compound & symmetry & system & functional & remark & result \\
\hline
Si & - & Pt_Si–Oᵢ center, net spin 0 μB at charge 0 and 1 μB at charge -1 & HISS & this method missed its lab check & (0/-) acceptor level above the valence band 1.08 eV; (0/-) acceptor level below the conduction band 0.35 eV \\
interstitial Ir in porous organosilicate glass (SiCOH) (methyl:Si ratio 2:3) & - & mean over cells' lowest sites & r2SCAN & not checked against measurements; the glass is a bond-switching model & (+/0) donor level above the valence band 2.86 eV; (0/-) acceptor level above the valence band 4.09 eV \\
ZnO & - & Ag_Zn–v_Zn center, in its lowest form at each charge & DD-r2SCAN & not checked against measurements & (-/2-) double acceptor level above the valence band 1.53 eV; pressure coefficient of ε(-1/-2) − E_V 26 meV/GPa; shift per unit pressure of the (-1/-2) trap depth measured from the conduction band edge, E_C − E_T -10 meV/GPa \\
hexagonal La₂O₃ & P3̄m1, trigonal & point defect C_La, net spin 2 μB at charge -3 and 1 μB at charge -4 & r2SCAN & the same atoms are lower as another defect; this method missed its lab check & (3-/4-) transition level above the valence band 3.55 eV; (3-/4-) transition level below the conduction band 0.68 eV \\
monoclinic Al₇BN₈ & Cm, monoclinic & point defect Ca_Al, an ordered alloy, on the 4b site with 4 N neighbours at a mean 1.90 Å & HSE06 & a charge may not be stable; the host's gap may be too narrow; not checked against measurements & (3+/2+) triple donor level above the valence band 0.16 eV; (3+/2+) triple donor level below the conduction band 4.89 eV \\
tetragonal SrTiO3 & I4/mcm & Os on Ti's site, net spin 2 μB at charge +2 and 3 μB at charge +1 & HISS & depends on the cell's size; may include a distortion of the host itself; this method missed its lab check & (2+/+) double donor level above the valence band 1.46 eV; (2+/+) double donor level below the conduction band 2.60 eV \\
rutile SnO₂ & P4₂/mnm, tetragonal & point defect Mn_Sn, net spin 4 μB at charge +1 and 3 μB at charge 0 & DD-r2SCAN & - & (+/0) donor level above the valence band 0.93 eV; (+/0) donor level below the conduction band 3.06 eV \\
cubic BN & F4̄3m, cubic & C_B–Mg_B center, in its lowest form at each charge & HSE06 & not checked against measurements & (+/0) donor level above the valence band 0.08 eV; pressure coefficient of ε(+1/0) − E_V 0 meV/GPa; shift per unit pressure of the (+1/0) trap depth measured from the conduction band edge, E_C − E_T 3 meV/GPa \\